Calculated properties

[transition-state theory on rev-vdW-DF2//r²SCAN+rVV10] bare tungsten(110), reaction [C5H14NSi]* + Mo(NtBu)2(NMe2)2 → NMe2* + [C5H14NSi]Mo(NtBu)2(NMe2)* (Mo(NtBu)2(NMe2)2 = bis(tert-butylimido)bis(dimethylamido)molybdenum) at a full inhibitor layer of (dimethylamino)trimethylsilane (bound by SiMe3(NMe2) → SiC5H14N* + ½ H2; 2.0 per nm²), A = 1.48 nm², P = 10 Pa (remark: not checked against measurements; with estimated vibrations): log10 of the reverse rate constant in s⁻¹ (250 °C) = -1.4